DFT results

At the r²SCAN level, Y3NiGa10 intermetallic [Pmmm, #47] shows an atomic volume of 19 Å3/atom. According to r²SCAN, NaAuIn2 [Cmcm] has an atomic volume of 23 Å3/atom. According to r²SCAN, Co4Rh3 intermetallic [I4/mmm, #139] has an atomic volume of 12 Å3/atom. At the r2SCAN+rVV10 level, C15H17IO3 [P-1] shows an atomic volume of 9 Å3/atom. According to r²SCAN, Cu5AuZn4 intermetallic [P4/mmm, #123] has an atomic volume of 13 Å3/atom. According to r²SCAN, NiZn2Si2 [C2/m] has an atomic volume of 14 Å3/atom. According to r²SCAN, Ni13ZnGe8 [P3121] has an atomic volume of 12 Å3/atom. According to r2SCAN+U, Sr3LaV2O8 [Amm2] has an atomic volume of 13 Å3/atom. According to r²SCAN, AuZnGa intermetallic [F-43m, #216] has an atomic volume of 18 Å3/atom. According to r²SCAN, Zr6VZn5 intermetallic [Cmmm, #65] has an atomic volume of 19 Å3/atom. According to r2SCAN+rVV10, C10H11Cl4CuN3 [P-1, #2] has an atomic volume of 12 Å3/atom. According to r²SCAN, Ta3WRu intermetallic [Cmcm, #63] has an atomic volume of 17 Å3/atom. According to r²SCAN, Y4InSn3 intermetallic [Pmm2, #25] has an atomic volume of 28 Å3/atom. At the r²SCAN level, the calcium scandium tantalum nitride Ca3Sc2TaN6 [C2/m, #12] shows an atomic volume of 13 Å3/atom. According to r2SCAN+rVV10, La8PTe4S3 [R-3m, #166] has an atomic volume of 30 Å3/atom. According to r²SCAN, Sc4ZrPt5 intermetallic [P4/mmm, #123] has an atomic volume of 18 Å3/atom.